A 2D form of ordered InSe0.5S0.5 (No. 156) (N = 3 layers) was studied in PET-OMat-S+D3(BJ) (machine-learned potential), where its cleavage energy equals 0.32 J/m2.

Within PET-MAD-S 1.6+D3(BJ) (machine-learned potential), a 2D form of InTe (No. 160) (N = 3 layers) is found to have a cleavage energy of 0.30 J/m2.

Within r²SCAN+D3(BJ), a 2D form of ScCl3 (No. 148) (N = 2 layers) is found to have a cleavage energy of 0.19 J/m2.

A 2D form of TiHf3SSe7 (No. 8) (1-layer-thick film) was studied in PBE+D3(BJ) (remark: doubtful), where its cleavage energy equals 0.47 J/m2.